First-principles data

With r2SCAN, we obtain for BeCdSi2P4 (space group I-4) (at T = 300 K) a lattice thermal conductivity within one 100 nm grain (a) of 8.2 W/(m K), a lattice thermal conductivity within one 100 nm grain (b) of 8.2 W/(m K) and a lattice thermal conductivity within one 100 nm grain (c) of 7.0 W/(m K).
With r2SCAN, we obtain for alpha-GdB3O6 (at T = 600 K) a lattice thermal conductivity within one 100 nm grain (a) of 3.5 W/(m K), a lattice thermal conductivity within one 100 nm grain (b) of 1.4 W/(m K) and a lattice thermal conductivity within one 100 nm grain (c) of 1.3 W/(m K).
Calculations on Sr3Ga3N5 (space group P-1) (at T = 300 K) with r2SCAN yield a lattice thermal conductivity within one 100 nm grain (a) of 2.3 W/(m K), a lattice thermal conductivity within one 100 nm grain (b) of 2.1 W/(m K) and a lattice thermal conductivity within one 100 nm grain (c) of 2.5 W/(m K).
Calculations on Sr2CoWO6 (space group P21/c) (at T = 300 K) with r²SCAN+U yield a lattice thermal conductivity within one 100 nm grain (a) of 2.6 W/(m K), a lattice thermal conductivity within one 100 nm grain (b) of 2.6 W/(m K) and a lattice thermal conductivity within one 100 nm grain (c) of 2.7 W/(m K).
Calculations on BaBiRuO6 (space group P312) (at T = 300 K) with r2SCAN yield a lattice thermal conductivity within one 100 nm grain (a) of 3.2 W/(m K), a lattice thermal conductivity within one 100 nm grain (b) of 3.2 W/(m K) and a lattice thermal conductivity within one 100 nm grain (c) of 2.0 W/(m K).
With r²SCAN+rVV10, we obtain for Sr3GaP3 (space group Cmce) (at 600 K) a lattice thermal conductivity within one 100 nm grain (a) of 0.99 W/(m K), a lattice thermal conductivity within one 100 nm grain (b) of 1.0 W/(m K) and a lattice thermal conductivity within one 100 nm grain (c) of 1.0 W/(m K).
With r²SCAN+U, we obtain for Ca3Mn2Si4O14 (space group C2/c) (at 600 K) a lattice thermal conductivity within one 100 nm grain (a) of 1.5 W/(m K), a lattice thermal conductivity within one 100 nm grain (b) of 1.6 W/(m K) and a lattice thermal conductivity within one 100 nm grain (c) of 1.2 W/(m K).
Calculations on melilite-type Sr2ZnSi2O7 (at T = 300 K) with r2SCAN yield a lattice thermal conductivity within one 100 nm grain (a) of 1.8 W/(m K), a lattice thermal conductivity within one 100 nm grain (b) of 1.8 W/(m K) and a lattice thermal conductivity within one 100 nm grain (c) of 1.5 W/(m K).
With r2SCAN, we obtain for Sr2SnO2S2 (space group C2/m) (at T = 300 K) a lattice thermal conductivity within one 100 nm grain (a) of 2.4 W/(m K), a lattice thermal conductivity within one 100 nm grain (b) of 3.3 W/(m K) and a lattice thermal conductivity within one 100 nm grain (c) of 1.9 W/(m K).
With r²SCAN+rVV10, we obtain for Sr2Ca2As2O (space group I4/mmm) (at T = 300 K) a lattice thermal conductivity within one 100 nm grain (a) of 3.4 W/(m K), a lattice thermal conductivity within one 100 nm grain (b) of 3.4 W/(m K) and a lattice thermal conductivity within one 100 nm grain (c) of 2.1 W/(m K).
With r2SCAN, we obtain for Ba2Zn2AsPO (space group Cm) (at T = 300 K) a lattice thermal conductivity within one 100 nm grain (a) of 1.7 W/(m K), a lattice thermal conductivity within one 100 nm grain (b) of 2.2 W/(m K) and a lattice thermal conductivity within one 100 nm grain (c) of 1.4 W/(m K).
With r2SCAN, we obtain for YbAgO2 (space group R-3m) (at T = 300 K) a lattice thermal conductivity within one 100 nm grain (a) of 7.7 W/(m K), a lattice thermal conductivity within one 100 nm grain (b) of 7.7 W/(m K) and a lattice thermal conductivity within one 100 nm grain (c) of 9.2 W/(m K).